Computed values

* MgSrBaTeO6 in F-43m, substitutional N impurity at the O site, 16.7% N: PBEsol0 theoretical energy of the lowest unoccupied state relative to the highest occupied state 1.652 eV, total magnetization of the cell 1 μB, maximum site-projected spin moment 0.581 μB
* Sn2SSe3 in Pm, sheet, 2 layers: PBE+D3(BJ) mean distance to the closest neighbouring atom 2.665 Å, thickness between the outermost atoms 9.203 Å, mean interlayer distance 5.980 Å
* In in Im-3m, (111) surface, 5.5 Å film: DFT-PBE (remark: doubtful) DOS(EF) 0.546 states/eV per atom
* GaIn5Sb6 in Pm: DFT-PBEsol compression modulus 44 GPa
* W in Im-3m, (110) slab, 13.4 Å film: PW91 (remark: doubtful: it includes the strain energy of another functional's geometry) E_surf 3.12 J/m² [experimental value: W (Im-3m): mean surface energy = 2.9 J/m²]
* wurtzite MgTe, (10-10) slab, 7.9 Å film: DFT-PBE theoretical minimum direct band gap 2.544 eV [experimental value: bulk MgTe (β, wurtzite, P63mc): band gap = 3.49 eV (direct)]
* Pd in Fm-3m, Pt substituting for Pd, 1 in 27: DFT-PBE lattice parameter a 3.944 Å, average nearest-neighbor distance at the 12-coordinate dopant site 2.788 Å, atomic volume change ΔΩ/Ω0 0.062 %
* akimotoite (MgSiO3) in R-3, (10-11) surface, 11.7 Å film: DFT (LDA) EA 2.40 eV